Crystal & Space group & Functional & Remark & Effective mass of electrons [m_0] \\
\hline
In2Al3P4Sb & R3m, no. 160 & mBEEF & - & 0.16 \\
MnPtBr6 & R-3, no. 148 & DFT-r2SCAN & - & 1.32 \\
Ag2SnPbBr6 & Cm, no. 8 & DFT-PBEsol & doubtful & 0.57 \\
In3Ga2AsP4 & R3m, no. 160 & DFT-r2SCAN & - & 0.08 \\
Tl2LiYI6 & Fm-3m, no. 225 & DFT-PBEsol & doubtful & 0.38 \\
Pb2LaNbO6 & I4/m & TASK & - & 0.39 \\
Pb4SnS3Te2 & Imm2 & DFT-HSE06 & - & 0.18 \\
BeZnCd4S6 & Cm, no. 8 & DFT-r2SCAN & - & 0.20 \\
chalcopyrite LGSe & - & DFT (LDA) & - & 0.23 \\
Hf2SSe3 & P-3m1 & DFT-r2SCAN & - & 0.47 \\
lutetium titanate (Lu2Ti2O7) & C2/m, no. 12 & DFT-PBEsol & doubtful & 2.29 \\
Y2BiSbO8 & Cmmm, no. 65 & mBJ & - & 0.43 \\
HfZrSn2O8 & Immm & DFT-PBEsol & - & 0.35 \\
Cs3Ag2AuCl6 & C2/m, no. 12 & DFT-PBEsol & - & 0.65 \\
MgCdZn2Te4 & R3m, no. 160 & N12 & - & 0.09 \\
Ba2AgCuTe2F2 & P-4m2, no. 115 & DFT-PBEsol & - & 0.33 \\